V substituting for Mo (11-fold site) in Mo3Al8 (space group C2/m) (1 in 9) was studied in PBEsol, where its substitutional energy equals 0.62 eV.
A slab model of the (10-10) surface of MgRh2 (roughly 13 Å in thickness, outermost Mg sites occupied by Cd) was studied in HSE12s, where its work function Φ equals 4.26 eV.
monoclinic Mn3FeCoPd2Ni (space group C2/m, No. 12) was studied in r2SCAN, where its calculated band gap equals 0.00 eV.
Within HSE06, Pb substituting for Sb in Sb2Te3 (space group Fdd2) (1 in 12) is found to have a calculated largest energy gap near the Fermi level of 0.467 eV and a calculated ε(lowest unoccupied) − ε(highest occupied) of 0.000 eV. As measured, undoped Sb2Te3 (phase not stated) has a band gap of 0.3 eV (thermal gap, slowly crystallized samples; zero gap also reported).
tetragonal Cd4SnSe5 (space group I4/mmm, No. 139) was studied in PET-MAD-S 1.6 (machine-learned potential), where its Voigt–Reuss–Hill shear modulus equals 28.69 GPa, its Young's modulus (Voigt–Reuss–Hill average) equals 74.26 GPa, its elastic stiffness constant C11 equals 95.53 GPa, its elastic stiffness constant C12 equals 46.74 GPa, its elastic stiffness constant C13 equals 37.66 GPa and its elastic stiffness constant C33 equals 106.5 GPa.
Sb replacing Al in orthorhombic AgAlO2 (space group Pna2_1, No. 33) (1 out of 8) was studied in HSE06, where its unit-cell edge length a equals 5.497 Å, its lattice constant b equals 7.172 Å, its cell parameter along the c axis equals 5.378 Å, its mean dopant-site bond length (CN = 4) equals 2.001 Å and its atomic volume change ΔΩ/Ω0 equals 2.670 %.
Within HSE06, Bi replacing Si in tetragonal Nb3Si2 (space group P4/mbm, No. 127) (1 out of 12) is found to have a near-Fermi-level density of states (DOS, window half-width ≈ 0.4 eV) of 0.453 states/eV per atom.
A neutral Pd vacancy (12-fold site) in trigonal CaYPd8B2 (space group P-31m, No. 162) (pure-element reservoirs, 36-atom supercell) was studied in TM (remark: doubtful: it includes the strain energy of another functional's geometry), where its formation enthalpy equals 1.95 eV.
tetragonal CaCu2P2 (space group P4/nmm, No. 129) was studied in MACE-MPA-0 (machine-learned potential), where its B0 equals 84 GPa.
tetragonal BaSr3CaZn (space group I4/mmm, No. 139) was studied in PET-OMat-S (machine-learned potential), where its mean atomic volume equals 45.6 Å³ per atom.
B8 BaO was studied in SevenNet-0+D3(BJ) (machine-learned potential), where its mean atomic volume equals 21.2 Å³ per atom.
A neutral Mg antisite on the Sc site in cubic MgSc2In (space group Fm-3m, No. 225) (pure-element reservoirs, 32-atom supercell) was studied in LDA (remark: doubtful: it includes the strain energy of another functional's geometry), where its formation enthalpy equals 0.52 eV.
The (001) face of tetragonal Ti6C2N (space group P4_2/mnm, No. 136) (thickness t = 9.2 Å) was studied in HSE12s (remark: doubtful: it includes the strain energy of another functional's geometry), where its specific surface energy equals 3.31 J m⁻².
Within AM05, the (110) face of cubic HfCrRuAl (space group F-43m, No. 216) (thickness t = 19.8 Å) is found to have a magnetic moment per atom of 0.76 μ_B/atom.
Ir4Cu3Pd (space group C222) was studied in r2SCAN, where its average distance from Pd to its 12 nearest neighbors equals 2.671 Å.
Within TPSS, a neutral interstitial Li atom in trigonal ScInAl2N4 (space group P3m1, No. 156) (32 atoms per supercell) is found to have a calculated largest energy gap near the Fermi level of 1.673 eV and a calculated ε(lowest unoccupied) − ε(highest occupied) of 0.000 eV.